Relaxed structures from a DFT study of an O vacancy near the interface of orthorhombic HfO2(100) on amorphous SiO2

They can include metastable forms and reference structures, such as a clean host or a free molecule. Learned potentials proposed many of the starting structures, and made any amorphous part.

A periodic cell (Hf100O347Si74, charge +1, net moment 1 μB), relaxed in HSE06:
521
Lattice="11.312 11.2991 0 -11.2096 11.2991 0 0 0 25.829" pbc="T T T"
O -1.608 7.972 0.013
O -0.083 10.216 0.043
O -0.044 21.521 0.025
O 2.888 6.022 0.1
O -4.481 12.358 0.101
O 2.914 17.301 0.149
O -6.333 7.644 0.215
O 4.954 7.656 0.222
O 6.77 12.389 0.16
O 0.366 6.778 0.295
O -4.027 8.839 0.258
O 7.255 8.858 0.292
O -1.932 13.182 0.261
O 9.332 13.218 0.297
O 0.391 18.05 0.306
O -8.813 10.917 0.38
O 2.455 10.928 0.382
O 4.914 15.444 0.431
O -6.321 15.453 0.405
Hf -2.174 4.124 0.95
Hf -8.809 13.133 0.942
Hf 2.452 13.132 0.942
Hf -2.136 15.393 0.939
Hf 1.11 4.975 0.953
Hf 1.135 16.251 0.96
Hf -7.72 9.287 1.077
Hf 3.557 9.304 1.087
Hf -0.006 8.567 1.194
Hf -4.454 10.685 1.243
Hf 0.041 19.863 1.167
Hf 4.616 5.879 1.266
Hf 6.808 10.698 1.269
Hf -5.322 14.083 1.323
Hf 4.66 17.176 1.282
Hf -3.068 7.376 1.395
Hf -0.788 11.902 1.428
Hf 10.477 11.907 1.428
Hf 5.932 14.096 1.361
Hf -3.01 18.667 1.397
O -2.506 10.7 1.747
O -0.382 3.716 1.844
O 8.758 10.716 1.759
O -6.982 12.904 1.778
O 4.271 12.903 1.791
O -4.714 6.185 1.875
O 1.864 8.433 1.886
O -0.35 14.988 1.85
O -4.659 17.488 1.874
O 1.898 19.72 1.891
O 0.939 1.09 2.444
O 2.018 3.381 2.432
O -5.946 10.053 2.389
O 5.316 10.056 2.407
O -3.548 14.617 2.4
O 7.723 14.626 2.422
O 2.059 14.687 2.445
O 0.99 12.388 2.453
O -1.32 19.199 2.539
O -2.409 5.593 2.571
O 3.182 5.561 2.611
O -7.115 7.877 2.64
O -1.379 7.904 2.552
O 4.156 7.872 2.644
O -2.357 16.881 2.578
O -0.268 10.189 2.675
O -4.742 12.312 2.702
O 6.51 12.319 2.729
O 3.261 16.86 2.658
O -0.213 21.483 2.661
O 0.713 6.138 2.932
O 0.767 17.411 2.943
O -3.783 8.632 2.985
O 7.485 8.628 2.995
O -8.245 10.682 3.016
O 3.016 10.684 3.028
O -5.922 15.301 3.013
O 5.341 15.29 3.045
O -1.491 1.629 3.106
O -1.446 12.919 3.107
Hf 0.259 2.837 3.602
Hf -4.234 5.094 3.638
Hf 2.415 7.298 3.6
Hf -6.617 11.808 3.585
Hf 4.64 11.812 3.603
Hf 0.308 14.13 3.611
Hf -4.184 16.391 3.63
Hf 2.462 18.59 3.606
Hf -2.027 9.655 3.703
Hf 9.239 9.655 3.7
Hf 3.422 4.054 3.988
Hf -0.999 6.279 4.008
Hf -5.63 8.555 3.952
Hf 5.637 8.554 3.959
Hf -10.003 10.83 3.968
Hf 1.257 10.835 3.978
Hf -3.293 13.101 4.009
Hf 7.974 13.108 4.014
Hf 3.467 15.352 4.018
Hf -0.948 17.57 4.012
O -0.958 4.225 4.518
O -5.46 6.499 4.483
O 5.806 6.497 4.48
O 1.253 8.752 4.5
O -3.193 11.055 4.525
O 8.07 11.056 4.527
O -7.719 13.263 4.454
O 3.533 13.26 4.477
O -0.901 15.517 4.532
O 1.301 20.045 4.504
O 0.512 1.281 5.011
O -1.729 8.073 5.044
O -6.214 10.316 5.006
O 5.045 10.316 5.018
O 0.558 12.582 5.033
O -3.934 14.851 5.042
O -1.676 19.368 5.041
O 2.748 5.799 5.088
O 7.324 14.855 5.053
O 2.784 17.099 5.115
O 1.672 3.536 5.204
O -2.828 5.806 5.198
O -7.336 8.049 5.239
O 3.93 8.05 5.244
O 1.722 14.828 5.239
O -2.775 17.1 5.206
O -0.537 21.634 5.242
O -0.589 10.338 5.253
O -5.052 12.592 5.301
O 6.205 12.595 5.313
O 0.178 6.514 5.715
O -4.338 8.794 5.675
O 6.922 8.791 5.683
O -8.806 11.044 5.71
O 2.449 11.047 5.726
O -6.553 15.546 5.709
O 4.703 15.55 5.726
O 0.219 17.803 5.73
O -2.084 13.316 5.757
O 9.18 13.323 5.751
Hf -2.196 4.071 6.275
Hf 4.552 6.315 6.256
Hf 0.071 8.596 6.251
Hf -4.44 10.848 6.26
Hf 6.821 10.849 6.264
Hf -8.918 13.09 6.252
Hf 2.338 13.083 6.277
Hf -2.146 15.364 6.28
Hf 4.597 17.619 6.263
Hf 0.119 19.892 6.25
Hf 1.356 5.111 6.637
Hf -3.182 7.396 6.578
Hf -7.631 9.635 6.594
Hf 3.63 9.635 6.603
Hf -0.892 11.924 6.606
Hf 10.37 11.924 6.592
Hf -5.382 14.164 6.645
Hf -3.128 18.693 6.581
Hf 5.879 14.166 6.653
Hf 1.396 16.407 6.662
O -4.871 6.209 7.111
O 1.908 8.517 7.128
O -4.816 17.505 7.111
O 1.957 19.816 7.133
O -0.367 3.964 7.161
O -2.626 10.792 7.169
O 8.635 10.791 7.163
O -7.102 13.035 7.176
O 4.149 13.048 7.2
O -0.329 15.258 7.197
O 0.824 1.135 7.576
O -1.405 7.933 7.625
O -5.876 10.201 7.628
O 5.381 10.209 7.639
O 0.872 12.438 7.622
O -1.355 19.227 7.63
O 3.137 5.643 7.668
O -3.61 14.723 7.706
O 7.648 14.729 7.704
O 3.185 16.936 7.689
O -2.521 5.665 7.812
O -7.007 7.941 7.84
O 4.257 7.945 7.846
O -0.263 10.174 7.808
O -2.468 16.958 7.831
O -0.217 21.47 7.795
O 1.979 3.378 7.906
O -4.718 12.451 7.95
O 6.539 12.455 7.948
O 2.01 14.682 7.965
O 0.763 6.243 8.332
O -3.767 8.53 8.324
O 7.493 8.53 8.327
O -1.527 1.741 8.412
O -8.2 10.775 8.359
O 3.054 10.78 8.374
O -1.478 13.042 8.434
O -5.976 15.24 8.414
O 5.277 15.239 8.429
O 0.807 17.539 8.353
Hf 0.178 2.87 8.918
Hf -4.345 5.197 8.888
Hf 2.491 7.399 8.855
Hf -2.073 9.694 8.855
Hf 9.185 9.7 8.853
Hf -6.5 11.933 8.924
Hf 4.767 11.931 8.935
Hf -4.3 16.494 8.888
Hf 2.54 18.697 8.86
Hf 0.212 14.163 8.956
Hf -10.048 10.78 9.127
Hf -1.094 6.388 9.158
Hf 1.208 10.792 9.155
Hf -1.049 17.694 9.176
Hf 3.406 4.019 9.326
Hf -5.587 8.665 9.268
Hf 5.675 8.669 9.275
Hf -3.326 13.212 9.333
Hf 7.946 13.215 9.325
Hf 3.464 15.322 9.344
O 1.254 20.028 9.65
O -5.596 6.57 9.68
O 5.672 6.575 9.681
O 1.217 8.742 9.652
O -0.992 4.327 9.808
O 8.231 11.217 9.939
O -0.913 15.629 9.882
O -3.012 11.22 9.959
O -7.698 13.248 9.966
O 3.547 13.239 9.997
O 0.624 1.215 10.085
O 2.72 5.812 10.235
O -1.705 8.129 10.212
O -6.119 10.429 10.217
O 5.146 10.433 10.227
O 0.643 12.52 10.174
O -1.651 19.434 10.217
O -0.604 10.332 10.336
O 2.754 17.106 10.255
O -0.552 21.64 10.326
O -2.888 5.948 10.37
O -3.941 14.999 10.399
O 7.317 15.001 10.392
O -2.839 17.246 10.384
O -7.399 8.162 10.515
O 3.865 8.167 10.526
O 1.595 3.529 10.599
O -5.058 12.747 10.599
O 6.2 12.753 10.594
O 1.637 14.818 10.702
O -4.297 8.918 10.943
O 6.967 8.923 10.948
O 0.003 6.538 10.99
O -6.584 15.587 11.037
O 4.675 15.586 11.048
O 0.036 17.838 11.026
O -2.158 2.203 11.129
O -9.009 10.81 11.103
O 2.267 10.823 11.122
O -2.104 13.503 11.152
Hf 4.438 6.379 11.419
Hf 0.112 8.624 11.41
Hf 4.489 17.679 11.422
Hf 0.165 19.938 11.415
Hf -2.255 4.26 11.469
Hf -9.051 12.849 11.484
Hf 2.234 12.841 11.509
Hf -2.23 15.558 11.489
Hf -4.575 10.92 11.639
Hf 6.708 10.93 11.637
Hf 9.999 11.716 11.643
Hf -1.298 11.697 11.652
Hf 1.231 5.255 11.834
Hf -3.068 7.528 11.813
Hf -3.015 18.841 11.822
Hf 1.276 16.569 11.857
O -4.907 6.33 12.14
Hf -5.335 14.337 12.087
Hf 5.951 14.344 12.078
O 6.35 6.346 12.15
O 1.795 8.217 12.298
Hf -7.942 9.456 12.284
Hf 3.332 9.45 12.306
O 1.852 19.487 12.281
O -0.446 3.986 12.486
O 0.284 1.488 12.587
O -2.846 11.039 12.571
O 8.44 11.048 12.554
O -0.47 15.259 12.668
O 2.998 5.811 12.813
O 0.276 12.745 12.766
O 3.052 17.082 12.826
O -1.398 8.14 12.859
O -0.32 10.274 12.891
O -7.754 12.325 12.935
O -1.355 19.475 12.863
O -0.238 21.592 12.891
O -2.506 5.784 12.956
O -6.121 10.358 13.039
O 5.151 10.368 13.046
O 3.514 12.334 12.972
O -2.465 17.096 12.966
O -6.663 7.707 13.146
O -5.142 12.558 13.103
O 6.133 12.567 13.097
O 1.891 3.29 13.243
O 4.592 7.728 13.151
O -3.771 15.096 13.208
O 7.511 15.085 13.2
O 1.931 14.574 13.347
Si 0.281 2.876 13.389
O -3.996 8.238 13.52
O 7.264 8.254 13.53
Si 0.35 14.164 13.467
Si -5.18 7.195 13.551
Si 6.074 7.218 13.557
O -6.674 14.731 13.567
O 4.6 14.731 13.573
Si -6.446 11.811 13.747
O 0.793 5.845 13.753
Si 4.841 11.818 13.758
O 0.86 17.114 13.792
Si -0.969 9.249 13.98
Si -0.902 20.58 13.983
Si -3.459 5.135 14.119
Si -3.433 16.451 14.118
O -8.561 9.845 14.153
O 2.709 9.854 14.18
Si 2.264 6.129 14.303
Si 2.34 17.413 14.319
Si 3.159 3.523 14.36
Si 3.259 14.817 14.409
O -4.797 5.98 14.595
O -4.758 17.3 14.605
O -0.275 2.691 14.842
O 0.294 8.739 14.832
O 0.352 20.01 14.811
O -2.114 9.599 15.068
O 9.179 9.66 15.077
O 2.888 4.897 15.154
O 2.51 7.44 15.195
Si 1.867 8.93 15.18
O 2.968 16.192 15.19
O 2.588 18.733 15.183
Si 1.924 20.217 15.162
O -6.469 11.965 15.375
O 4.842 11.967 15.389
O -2.577 4.981 15.46
O 2.949 13.636 15.475
O -8.35 13.666 15.453
O -2.536 16.284 15.455
O 0.437 11.614 15.874
O -10.828 11.614 15.951
Si -0.076 13.101 16.017
Si -0.23 1.784 16.174
O -1.66 13.14 16.221
Si -7.114 13.127 16.335
O -1.788 7.359 16.406
Si 4.194 13.113 16.361
O -1.828 18.708 16.394
O -6.13 14.425 16.507
O 5.119 14.451 16.523
Si -2.123 8.938 16.56
O 9.538 12.882 16.596
Si -2.057 20.31 16.571
Si -1.878 5.774 16.698
O 1.765 9.571 16.701
Si -1.847 17.131 16.665
O 1.843 20.826 16.68
O 0.713 14.156 16.91
O -0.38 16.478 16.923
O -0.477 5.038 17.038
Si 0.508 10.493 17.114
Si 0.614 21.777 17.123
O 0.566 2.656 17.274
O -3.549 9.139 17.349
O -0.9 9.709 17.326
O -3.699 14.33 17.283
O 7.543 14.396 17.316
O 7.735 9.243 17.363
O -0.802 20.988 17.358
Si -2.403 13.503 17.652
Si -5.158 14.841 17.724
Si 6.086 14.905 17.739
O -7.547 12.712 17.845
O 3.749 12.683 17.865
Si 8.738 13.484 17.856
Si -0.047 15.24 17.904
Si -0.191 3.829 18.092
O -2.655 5.592 18.084
O -5.086 16.412 18.118
O 6.128 16.48 18.136
O -2.549 16.831 18.077
O 0.676 11.466 18.414
O -10.382 11.311 18.476
O -2.767 12.169 18.454
O -1.322 14.397 18.457
O -1.535 3.116 18.686
O 8.119 12.264 18.695
Si -4.254 8.925 18.824
Si 7.087 8.938 18.842
Si -3.941 5.841 18.988
O -5.617 13.995 19.017
O 5.605 14.071 19.032
Si -3.858 17.103 18.958
O 7.315 7.383 19.149
O -5.868 9.001 19.122
O 5.491 9.096 19.184
O 0.836 15.648 19.161
O 0.707 4.325 19.31
O -3.945 7.417 19.271
Si -6.96 13.142 19.311
Si 4.316 13.155 19.332
O 1.343 6.883 19.635
O 1.318 18.193 19.626
O 0.801 9.412 19.806
O -3.608 10.053 19.784
O 7.867 9.907 19.872
Si 0.337 10.932 19.922
Si -2.717 11.386 19.874
Si 8.504 11.381 19.985
O 0.581 20.657 20.036
Si 0.406 22.243 19.958
O 10.082 11.309 20.133
O -6.543 11.808 20.086
O 4.78 11.855 20.138
O -1.223 10.971 20.221
Si 1.192 5.434 20.343
Si 1.25 16.721 20.286
O -3.809 5.101 20.408
O -8.21 8.698 20.407
O -7.877 13.978 20.366
O 3.34 13.96 20.361
O -3.724 16.415 20.405
Si 1.608 8.226 20.495
O 3.165 8.645 20.472
Si 1.565 19.513 20.535
Si -6.603 8.747 20.567
Si 4.762 8.793 20.62
O 2.645 5.095 20.922
O 2.712 16.4 20.851
O -3.194 12.371 21.042
O -10.114 11.732 21.102
O 1.049 11.763 21.088
O 5.139 15.632 21.21
O -6.104 15.688 21.179
O -6.088 7.406 21.317
O 5.332 7.459 21.334
O 7.971 12.147 21.274
Si 3.6 3.916 21.413
Si 3.62 15.203 21.402
O 0.192 5.56 21.612
O -6.194 9.884 21.648
O 0.262 16.757 21.578
O 5.11 9.939 21.715
Si -6.496 11.456 21.667
Si 4.746 11.499 21.721
Si 6.639 15.924 21.682
Si -4.605 15.95 21.676
O 0.943 8.026 21.966
O 1.059 19.193 22.041
O -3.966 14.592 22.236
O 7.309 14.572 22.229
O 3.301 11.722 22.34
Si -3.918 12.995 22.322
O -7.88 11.748 22.391
O -5.378 12.328 22.434
Si 7.276 12.981 22.425
Si -9.458 11.962 22.544
Si 1.733 11.961 22.53
O 5.766 12.426 22.56
O -4.773 5.769 22.826
Si 0.43 6.69 22.757
O -4.679 17.069 22.844
Si 0.489 17.855 22.769
Si -5.812 7.014 22.868
Si 5.526 7.04 22.886
O 3.411 3.676 23.01
O 3.384 14.981 22.992
O 1.437 2.138 23.129
O 1.43 13.432 23.128
O 4.121 6.741 23.606
O -9.995 10.887 23.642
O 1.225 10.886 23.642
O -0.867 17.976 23.633
O 4.124 17.987 23.628
O -0.907 6.774 23.65
O -5.107 8.218 23.716
O -3.09 12.701 23.693
O 1.638 6.34 23.75
O 6.23 8.229 23.751
O 8.133 12.717 23.774
O 1.659 17.494 23.807
Si 2.544 2.857 24.114
Si 2.546 14.148 24.107
Si 2.847 6.998 24.608
Si 2.852 18.24 24.631
O 3.356 13.043 24.936
O -7.871 13.051 24.958
O 2.689 8.513 25.141
O 2.683 19.762 25.143
Si -1.102 6.436 25.24
Si -5.401 8.674 25.218
Si 5.892 8.691 25.241
Si -10.111 11.064 25.225
Si 1.152 11.063 25.23
Si -3.29 13.2 25.2
Si -1.065 17.703 25.236
Si 7.96 13.232 25.266
O 1.886 3.58 25.471
O -0.609 4.796 25.506
O 1.915 14.866 25.478
O -0.573 16.062 25.51
O -6.07 10.095 25.61
O 5.219 10.113 25.625
O -3.781 14.694 25.58
O 7.469 14.728 25.625
O 0.591 1.23 25.748
O -2.649 5.888 25.796
O 0.639 12.524 25.756
O -2.607 17.167 25.805
O -1.563 19.252 25.813
